DFT results

Mo3VS2Se6 (Pm), +2.4% biaxial strain in the (001) plane, other dimensions held by vdW-DF-C09 => computed band gap 0.00 eV
tetragonal Al4 Cu1 Ni2 Pt1 (P4mm) by HSE06 => density of states within about 0.2 eV of the Fermi level 0.241 states/eV per atom, Young's modulus (Hill average) 170.5 GPa, elastic constant C11 203.8 GPa, elastic constant C12 127.3 GPa, elastic constant C13 144.6 GPa, elastic constant C33 197.1 GPa
Cu2ZnGa2S5 (Cm), +1.2% biaxial strain in the (010) plane by r2SCAN => volume 19.1 Å³/atom
La3TaSe7 (Cmcm) by r2SCAN => formation energy -1.81 eV/atom
monoclinic Br4 I1 In5 (C2/m), +2.4% shear strain between [001] and [010] by HSE06 => computed band gap 1.75 eV
trigonal C1 Gd2 N2 O2 (P-3m1), +0.75% biaxial strain in the (0001) plane by DD-RSH-CAM => computed band gap 5.78 eV
monoclinic C10H12N2 (Cc), at 0.5 GPa by r2SCAN+D3(BJ) => computed band gap 2.94 eV
tetragonal Ba1 Cu2 F2 Se2 Yb1 (P4mm), on the lattice of BaEuCu2Se2F2 by PBEsol => mean distance to the nearest neighbour 2.439 Å
monoclinic Fe2 Ge1 Si1 (P21) by AM05 => net magnetic moment 0.46 μB/atom; vs observed: FeSi0.5Ge0.5 (alloy, P213): saturation moment per atom 0.1 μB (polycrystal, spontaneous moment)
tetragonal Cd3 Hg2 S3 Te2 (I-4m2) by Stillinger-Weber (force field) (remark: without LO-TO splitting) => highest zone-center phonon frequency 372 cm-1
C2H6Br5SeTa (Cmc21), +1.6% biaxial strain in the (100) plane by rVV10 => volume 20.1 Å³/atom
monoclinic As3 Li1 O8 (C2/m), -3% biaxial strain in the (001) plane by PBEsol (remark: doubtful) => hole mass (harmonic mean over directions) 2.526 m_e
tetragonal Al4 Ir4 Mn2 Nb4 Ni1 Pt1 (I-42m) by HSE03 => computed band gap 0.00 eV
PuGe (Pnma) by MACE-MPA-0 (machine-learned potential) (remark: doubtful: it relaxed to a cell whose proportions differ from the given one's by over 8%) => volume 23.7 Å³/atom
Ta2MoOs (Fm-3m), +1.5% biaxial strain in the (111) plane by PET-OMat-S (machine-learned potential) => volume 16.7 Å³/atom
HfZrTi2Ni2Ru2 (P-4m2) by HSE06 => density of states within about 0.2 eV of the Fermi level 0.657 states/eV per atom, shear modulus (Hill average) 43.89 GPa, Young's modulus (Hill average) 122.0 GPa, elastic constant C11 256.0 GPa, elastic constant C12 139.9 GPa, elastic constant C13 163.9 GPa